Computed values

compound	theory	remark	result
ZnTe containing 10^16 Li atoms/cm³, grown at 570 °C and anion richness 1 (0 = anion-poor, 1 = anion-rich)	VASP (PBEsol with hybrid band edges)	-	log10 of the holes per cm³ 16.33; log10 of the solubility per cm³ 19.99; supersaturation -0.758 eV
MoS2 containing 10^17 Nb atoms/cm³, grown at 700 °C and anion richness 0 (0 = anion-poor, 1 = anion-rich)	our DFT code (r2SCAN)	-	log10 of the holes per cm³ 16.86; acceptor level 0.0980 eV; supersaturation -0.852 eV
SnS, doped with 10^19.4 cm⁻³ Na, grown at 380 °C with anion share 1 and 10^−4 bar of hydrogen, annealed at 350 °C	VASP (PBEsol)	hydrogen from H2 or its compound with the anion, whichever gives it the lower chemical potential	log10 of the holes per cm³ 19.51; log10 of the solubility per cm³ 20.27; supersaturation -0.263 eV
WS2 containing 10^20.6 Ta atoms/cm³, grown at 600 °C and anion richness 0.1 (0 = anion-poor, 1 = anion-rich)	VASP (PBEsol with hybrid band edges)	-	log10 of the holes per cm³ 20.60; log10 of the compensating charge per cm³ 12.31; supersaturation 0.280 eV
GaAs, doped with 10^18.3 cm⁻³ Be, grown at 575 °C with anion share 0.5 and 10^−0.5 bar of hydrogen, annealed at 575 °C	our DFT code (r2SCAN)	-	log10 of the holes per cm³ 18.30; acceptor level 0.0202 eV; log10 of the solubility per cm³ 20.33; supersaturation -0.754 eV
SnSe containing 10^20.2 Li atoms/cm³, grown at 450 °C and anion richness 1 (0 = anion-poor, 1 = anion-rich)	VASP (PBEsol with hybrid band edges)	-	log10 of the holes per cm³ 20.16; acceptor level 0.00087 eV; supersaturation 0.192 eV
Si, doped with 10^20.4 cm⁻³ Ga, grown at 1200 °C	HSE (25% exact exchange in Si, 33% in Ge) defect energies with mass action	-	log10 of the holes per cm³ 20.40; supersaturation 0.211 eV
aluminum-doped 4H-SiC with a doping concentration of 10^17.5 cm⁻³, grown at 1200 °C and anion share 1	our DFT code (r2SCAN)	-	log10 of the holes per cm³ 17.09; log10 of the solubility per cm³ 19.35; supersaturation -1.04 eV